Calculated properties

K₂Si₂O₅ (Cc) | r2SCAN meta-GGA | formation enthalpy -2.73 eV per atom [expt.: formation enthalpy = -2508.7 kJ/mol (monoclinic, 298 K)]
YOBr2 (C2/m) | r2SCAN+rVV10 with independent particles and HSE06's gap, at 589 nm | birefringence Δn at 589 nm for a photon energy below the direct gap 0.424 | refractive index n at 589 nm (below the direct band gap) 2.05
beta-BiI | r2SCAN+rVV10 | formation enthalpy -0.33 eV per atom [expt.: formation enthalpy = -13.33 kcal/mol, or -0.289 eV/atom (298 K)]
Cs₃VO₄ (Imm2) | r2SCAN+rVV10 | mean refractive index change per unit pressure 20.47 10⁻³ per GPa | maximum M2 (longitudinal acoustic mode) 19.05 10⁻¹⁵ s³/kg | largest Brillouin scattering figure of merit n⁷p²/ρv 243.1 10⁻⁹ m² s/kg
Y2MgPd2 (P4/mbm) | r2SCAN, from the optical spectrum | intraband plasma frequency 3.90 eV
Ba₃In₂MoO₉ (P-3m1) | r2SCAN meta-GGA | formation enthalpy -2.53 eV per atom
Na₂SrSbH (P4₂/mmc) | HSE06 hybrid DFT | calculated band gap Eg 0.82 eV
NaCaSb (Pnma) | HSE06 hybrid DFT | calculated Eg (direct) 1.84 eV
Sc₄AgC₂I (P2/m) | r2SCAN+rVV10 | total magnetic moment per atom 0.11 μ_B/atom
SrAu₃Ge (I4mm) | r2SCAN meta-GGA | E_compound − E_competing phases 19 meV/atom
SrIrAs (P2₁3) | r2SCAN+rVV10 | calculated density 8.52 g/cc | E_compound − E_competing phases -3 meV/atom | cohesive energy of the solid 5.08 eV per atom | density of states at the Fermi level 0.21 per eV per atom
tetragonal scheelite BiVO₄ | HSE06 hybrid DFT | calculated band gap Eg 3.29 eV